Computed values

V2MoAu (P4/mmm) by HSEsol -> DOS within ~0.2 eV of E_F 0.812 states/eV per atom, mean Fermi velocity ⟨v_F⟩ 3.421 10⁵ m/s, Hill-averaged shear modulus G_H 66.74 GPa, Young's modulus (Voigt–Reuss–Hill average) 182.7 GPa, single-crystal elastic constant C11 349.6 GPa, single-crystal elastic constant C12 186.5 GPa
Ni2AuSn2 (P3m1), under 6 GPa by r²SCAN -> DOS within ~0.2 eV of E_F 0.364 states/eV per atom
Lu3Zr2N4 (P-3m1), cell parameters taken from Y3Zr2N4 by PBEsol -> DOS within ~0.2 eV of E_F 0.403 states/eV per atom
Heusler TaCo2Ga, (001) biaxial strain, ε = -1.2% by v2-sregTM -> DOS within ~0.2 eV of E_F 0.214 states/eV per atom, mean Fermi velocity ⟨v_F⟩ 4.484 10⁵ m/s, spin polarisation near the Fermi level 99.97 %, maximum spin magnetic moment on a single atom 1.058 Bohr magnetons
WPtAgAl (F-43m) by PBEsol -> DOS within ~0.2 eV of E_F 1.226 states/eV per atom, mean Fermi velocity ⟨v_F⟩ 1.878 10⁵ m/s, Hill-averaged shear modulus G_H 49.04 GPa, Young's modulus (Voigt–Reuss–Hill average) 136.3 GPa, single-crystal elastic constant C11 236.7 GPa, single-crystal elastic constant C12 190.0 GPa
Ag4BC (P4/mmm) by HISS -> DOS within ~0.2 eV of E_F 0.386 states/eV per atom
Hf2PtPd (Cmmm) by r²SCAN -> DOS within ~0.2 eV of E_F 0.825 states/eV per atom, mean Fermi velocity ⟨v_F⟩ 5.443 10⁵ m/s
WTiSi2C4 (P3m1) by r2SCAN+SOC (remark: doubtful: the average over energy may be far from the value at the Fermi level itself, and can even change the other way) -> DOS within ~0.2 eV of E_F 0.286 states/eV per atom